First-principles data

Within r2SCAN, the (112) facet of D022 tantalum trialuminide (#139) (remark: on (112), next to Ta) is found to have a barrier to splitting adsorbed H2 in r2SCAN of 0.09 eV, an energy of H2's fragments side by side in r2SCAN of -1.33 eV and a transition-state energy for splitting H2 in r2SCAN of -0.82 eV.
The (010) facet of CrB-type YGe was studied in r2SCAN (remark: on (010), next to Y), where its barrier to splitting adsorbed H2 in r2SCAN equals 0.46 eV, its barrier to splitting gaseous H2 in r2SCAN equals 0.3 eV, its energy of H2's fragments side by side in r2SCAN equals -0.73 eV and its transition-state energy for splitting H2 in r2SCAN equals 0.30 eV.
The (010) facet of CdCu₂GeTe₃S (#8) was studied in r2SCAN (remark: on (010), next to Cu), where its barrier to splitting adsorbed H2 in r2SCAN equals 0.74 eV, its barrier to splitting gaseous H2 in r2SCAN equals 0.661 eV and its transition-state energy for splitting H2 in r2SCAN equals 0.66 eV.
Within r2SCAN, the (201̄) facet of Ca₃NiSn₃ intermetallic (#12) (remark: on (20−1), next to Ca and Ni) is found to have a barrier to splitting adsorbed H2 in r2SCAN of 0.22 eV, a barrier to splitting gaseous H2 in r2SCAN of 0.13 eV, an energy of H2's fragments side by side in r2SCAN of -0.10 eV and a transition-state energy for splitting H2 in r2SCAN of 0.13 eV.
The (100) facet of LaPt₂Zn₄ intermetallic (#136) was studied in r2SCAN (remark: on (100), next to La, Pt and Zn), where its barrier to splitting adsorbed H2 in r2SCAN equals 0.57 eV, its barrier to splitting gaseous H2 in r2SCAN equals 0.485 eV, its energy of H2's fragments side by side in r2SCAN equals -0.44 eV and its transition-state energy for splitting H2 in r2SCAN equals 0.49 eV.
Within r2SCAN, the (100) facet of ordered Mg₀.₅Zn₀.₅SiAs₂ (#82) (remark: on (100), next to Mg and Si) is found to have a barrier to splitting adsorbed H2 in r2SCAN of 0.65 eV and a transition-state energy for splitting H2 in r2SCAN of 0.55 eV.
The (001) facet of Y₄As₃Se (#139) was studied in r2SCAN (remark: on the Y2AsSe side of (001), next to As and Y), where its barrier to splitting adsorbed H2 in r2SCAN equals 1.84 eV, its barrier to splitting gaseous H2 in r2SCAN equals 1.68 eV, its energy of H2's fragments side by side in r2SCAN equals 1.53 eV and its transition-state energy for splitting H2 in r2SCAN equals 1.68 eV.
The (11-20) surface of YInO3 (P63cm) was studied in r2SCAN (remark: on (11−20), nearest to In and O), where its barrier to splitting adsorbed H2 in r2SCAN equals 0.63 eV, its barrier to splitting gaseous H2 in r2SCAN equals 0.493 eV and its transition-state energy for splitting H2 in r2SCAN equals 0.49 eV.